PdCo₃Si₄ [#146], at the lattice parameters of Co₃NiSi₄
functional: GGA-PBE
nearest-neighbor distance averaged over all atoms: 2.314 angstrom
mean distance d_avg of the 13 nearest atoms from the Pd site: 2.566 angstrom

BiHf₃ [#194], at the lattice parameters of Ti₃Bi
functional: r²SCAN
nearest-neighbor distance averaged over all atoms: 2.935 angstrom
mean distance d_avg of the 12 nearest atoms from the Hf site: 2.967 angstrom

MoRu [#156], at the lattice parameters of RuNi
functional: GGA-PBE
nearest-neighbor distance averaged over all atoms: 2.529 angstrom
mean distance d_avg of the 12 nearest atoms from the Mo site: 2.621 angstrom

Sn2SSe [P4/mmm], on the lattice of Cd2SSe
functional: GGA-PBEsol
nearest-neighbor distance averaged over all atoms: 2.764 angstrom
mean distance d_avg of the 6 nearest atoms from the Sn site: 2.765 angstrom

ordered Ga₀.₆Al₀.₄P₀.₆Sb₀.₄ [#160], at the lattice parameters of Ga₃Al₂As₃Sb₂
functional: GGA-PBEsol
nearest-neighbor distance averaged over all atoms: 2.467 angstrom
mean distance d_avg of the 4 nearest atoms from the P site: 2.478 angstrom

MoTaS₄, two-dimensional crystal, isotropic in-plane strain of +4.5%
functional: GGA-PBE
nearest-neighbor distance averaged over all atoms: 2.474 angstrom
thickness between the outermost atoms: 3.033 angstrom
d_min(Mo–first shell): 2.470 angstrom
longest Mo bond length in the first coordination shell: 2.470 angstrom

WHfC₂ [#166], +2% strain along [1-100], no Poisson relaxation
functional: GGA-PBE
nearest-neighbor distance averaged over all atoms: 2.236 angstrom
d_min(C–first shell): 2.216 angstrom
longest C bond length in the first coordination shell: 2.315 angstrom

ordered Ga₀.₇₅Al₀.₂₅P [#160], [1-100], [11-20] shear strain component = +2.25%
functional: GGA-PBEsol
nearest-neighbor distance averaged over all atoms: 2.349 angstrom
d_min(P–first shell): 2.347 angstrom
longest P bond length in the first coordination shell: 2.368 angstrom